Calculations on diffusion of the pair of substitutional S and a vacancy on Si sites along the coincidence interface of Si-terminated CoSi2(111) with Ta-terminated WC-type TaN(0001) (7:12 heterointerface supercell, azimuthal angle 10.9°, misfit strain of -2.2% and -2.2% accommodated in TaN) with DFT (PBEsol) (remark: the same calculation in r2SCAN missed its lab check; an idealized interface) yield a defect formation energy at the boundary minus that of the same defect in bulk CoSi2 of -1.93 eV.